Q: What does r2SCAN+rVV10 give for the etch step *MoI + *I → MoI2(g) (the Mo is an adatom, and takes I from the terrace) on Mo(110) with 0.9 I per nm² on its terrace (1.12 nm² cell) (remark: not checked against measurements)?
A: The surface reaction energy before product desorption is 0.15 eV.

Task: estimate the r2SCAN+rVV10//rev-vdW-DF2 result for the reaction SiH2I2* → SiH2I* + I* on Si-terminated PtSi(011) (axes b < a < c) precovered with 4.4 PF3 per nm² (1.58 nm² cell) (remark: not checked against measurements; the layer rearranges into a lower form than its reference; an adsorbed state may be short-lived; the surface itself rearranges; the layer rearranges into a higher form than its reference, and a lower one may exist; the layer has a lower arrangement that the search missed; the search may have missed a lower arrangement of the layer).
Answer: ΔEr (each adsorbed species calculated separately) -0.73 eV

Q: What does RPBE//r2SCAN+rVV10 give for the etch step *AlCl2 + HCl(g) → *AlCl2-Cl + H (on 1 Cl) (HCl splitting its H-Cl bond; once the site has reacted with 2 HCl) on bare α-Al2O3(1-102) (1.22 nm² cell) (remark: not checked against measurements; other bonds change too; the product isn't quite the equation's)?
A: The reaction energy from separated reactants to product is -0.01 eV.

Task: estimate the PBE0-D3(BJ) on r2SCAN+rVV10 geometries result for the reaction Si-O + H2 → Si-H + H-O of one molecule with one Si-O bond in reduced-density amorphous SiO2 (one bond selected for low ETS, r = 1.63 Å, CN(attacked Si) = 4 O, CN(leaving O) = 2 Si, θ(Si–O–Si) = 125°) (remark: the same calculation in r2SCAN+rVV10 missed its lab check on reaction energies; the glass is a bond-switching model).
Answer: ΔEr with respect to the isolated gas molecule and the empty glass host (exothermic if < 0) 0.82 eV

Task: estimate the RPBE//rev-vdW-DF2 result for *C2H5 → *C2H4 + *H over Ir(100) (remark: not checked against measurements).
Answer: ΔEr (each adsorbed species calculated separately) -0.41 eV

Task: estimate the RPBE//rev-vdW-DF2 result for the reaction SiH3CH3* → CH3* + SiH3* on Ni/Si-terminated NiSi(111) precovered with 1.9 acac per nm² (1.54 nm² cell, acac: acetylacetonate) (remark: not checked against measurements).
Answer: ΔEr (each adsorbed species calculated separately) -0.78 eV

Q: What does RPBE//rev-vdW-DF2 give for the reaction HfCp2NCl* → HfCp2Cl* + N* on Hf/N-terminated HfN(100) (remark: this method puts whole depositions too far uphill)?
A: The ΔEr (each adsorbed species calculated separately) is 2.93 eV.

Task: estimate the rev-vdW-DF2 result for Al(CH3)I* → Al(CH3)* + I* on Al/Cu-terminated η2-CuAl(001) (axes b < c < a) (remark: this method puts whole depositions too far uphill).
Answer: ΔEr (each adsorbed species calculated separately) -0.07 eV

Task: estimate the RPBE//r2SCAN+rVV10 result for the etch step (*O)Si(OH)3 + H2O(g) + H2O(g) → *OH + H2O(g) + Si(OH)4(g) (H2O breaking the last Si-O back bond, with a second H2O as the proton's relay; once the site has reacted with 2 H2O) on a-Si2N2O slab carrying 1.7 NH2, 3.4 OH and 3.4 NH per nm² of surface (initial d(Si-O) = 1.62, 1.63, 1.63, 1.68 Å at the reacting Si, 1.68 Å bond broken, cell area 1.18 nm²) (remark: not checked against measurements; its edge-sharing tetrahedra may be unusually reactive; one patch of a glass that a learned potential made; one site of one small amorphous model; the surface is metastable, as it has a lower form).
Answer: net energy change from isolated reactants to isolated products -2.07 eV, reaction energy from separated reactants to adsorbed products -1.97 eV and E(both gaseous products desorbed) − E(both adsorbed) -0.10 eV

Q: What does RPBE//r2SCAN+rVV10 give for the etch step (*Si)2(*SiH)Si(NH2) + HCl(g) → (*Si)2(*SiH)SiCl + NH3(g) (HCl replacing NH2) on (NH2 + H)/Si(100)-(2×1) (one pair on each dimer, every NH2 on the same side of the row) (1.18 nm² slab model) (remark: not checked against measurements)?
A: The net energy change from isolated reactants to isolated products is -0.69 eV, the reaction energy from separated reactants to adsorbed products is -0.41 eV and the desorption energy of the gas-phase product is -0.28 eV.

Q: What does rev-vdW-DF2 give for *CH3C(CH3)OH → *CH3C(CH2)OH + *H over W(110) (remark: not checked against measurements)?
A: The ΔEr (each adsorbed species calculated separately) is -0.93 eV.

Task: estimate the r2SCAN on r2SCAN+rVV10 geometries result for the reaction Si-N + HBr → Si-Br + H-N of one molecule with one Si-N bond in Si-rich hydrogenated amorphous silicon nitride (a-SiN:H, 13 at.% H, Si52N56H16 supercell) (single representative site, d(Si–N) = 1.75 Å, attacked Si coordination: 1 H + 3 N, leaving N coordination: 3 Si, ∠Si–N–Si = 108° and 133° to the breaking bond) (remark: the same calculation in r2SCAN+rVV10 missed its lab check on reaction energies; the glass is a bond-switching model).
Answer: ΔEr with respect to the isolated gas molecule and the empty glass host (exothermic if < 0) 0.85 eV

Task: estimate the RPBE//r2SCAN+rVV10 result for the reaction O-H* + Si2Cl6 → O-Si(SiCl3)Cl2* + HCl (first ligand exchange; SiCl3 = trichlorosilyl) on β-Si3N4(0001) terminated with 6.0 OH and 6.0 NH groups per nm² (lateral cell size 1.50 nm²) (remark: not checked against measurements).
Answer: net energy change from isolated reactants to isolated products 0.49 eV

Q: What does rev-vdW-DF2 give for the reaction HI* + F* → HF* + I* on Ru(0001) precovered with 11.8 F per nm² (1.02 nm² cell) (remark: not checked against measurements; an adsorbed state may be short-lived)?
A: The ΔEr (each adsorbed species calculated separately) is -2.02 eV.

Task: estimate the optB88-vdW//rev-vdW-DF2 result for the reaction Ti(CH3)(NH2)Cp2* + H* → Ti(NH2)Cp2* + CH4* on N/Ti-terminated TiN(100) (remark: this method puts whole depositions too far uphill).
Answer: ΔEr (each adsorbed species calculated separately) -1.54 eV

Task: estimate the RPBE//r2SCAN+rVV10 result for the etch step *NH + HI(g) → I (held as an anion, near the surface but with no covalent bond to it) + *NH-H (HI splitting its H-I bond) on GaN(10-10) with all top-layer Ga and N atoms singly terminated by NH2 and H, respectively (0.99 nm² slab model) (remark: not checked against measurements; other bonds change too).
Answer: reaction energy from separated reactants to product -1.12 eV

Task: estimate the r2SCAN+rVV10 result for the reaction N-AlMeCl* + NH2 → N-AlMe(NH2)* + Cl (ligand's substitution by a radical; following N-H* + AlMe2Cl → N-AlMeCl* + CH4; the grafted Al is bonded to one N and one NH2 of the surface) on AlN(10-10) passivated with one NH2 group per top-layer Al and one H atom per top-layer N (lateral cell size 0.93 nm²) (remark: not checked against measurements).
Answer: net energy change from isolated reactants to isolated products 0.84 eV, reaction energy from isolated reactants to adsorbed products (before desorption) -0.63 eV and desorption energy of the gas-phase product 1.46 eV

Task: estimate the r2SCAN+rVV10//rev-vdW-DF2 result for the reaction of adsorbed H2 with adsorbed I to give adsorbed HI and adsorbed H on the Si-terminated (110) surface of Mo5Si3 (remark: not checked against measurements).
Answer: ΔEr (each adsorbed species calculated separately) 0.92 eV

Q: What does rev-vdW-DF2 give for the reaction SiCl2F* → SiCl2* + F* on Mo/Si-terminated tetragonal MoSi2(110) (remark: not checked against measurements)?
A: The ΔEr (each adsorbed species calculated separately) is 0.56 eV.

Task: estimate the r2SCAN+rVV10//rev-vdW-DF2 result for AlClF* → AlF* + Cl* on the Al-terminated Ni2Al3(10-11) surface (remark: this method puts whole depositions too far uphill).
Answer: ΔEr (each adsorbed species calculated separately) -0.41 eV

Task: estimate the rev-vdW-DF2 result for the reaction cyclo[CH2CH2CH2CH2CHCH]* → cyclo[CH2CH2CH2CHCHCH]* + H* on Si/Ti-terminated C54-TiSi2(131) (axes a < b < c) (remark: not checked against measurements).
Answer: ΔEr (each adsorbed species calculated separately) 0.09 eV

Task: estimate the r2SCAN+rVV10//rev-vdW-DF2 result for the reaction Cu(CH3N(CH2)CH2CH(CH3)O)* → Cu* + CH3N(CH2)CH2CH(CH3)O* on Al/Cu-terminated θ-CuAl2(101) (remark: this method puts whole depositions too far uphill; the surface itself rearranges).
Answer: ΔEr (each adsorbed species calculated separately) 0.13 eV

Q: What does optB88-vdW//rev-vdW-DF2 give for the reaction CCC* → C2* + C* on Ni(111) (remark: not checked against measurements)?
A: The ΔEr (each adsorbed species calculated separately) is 0.30 eV.

Task: estimate the r2SCAN+rVV10//rev-vdW-DF2 result for the reaction H2* + Cl* → HCl* + H* on Co/Si-terminated CoSi(100) precovered with 8.5 Cl per nm² (lateral cell area: 1.17 nm²) (remark: not checked against measurements; the surface itself rearranges; the layer rearranges into a higher form than its reference, and a lower one may exist; the slab's lower magnetic state isn't used).
Answer: ΔEr (each adsorbed species calculated separately) -0.51 eV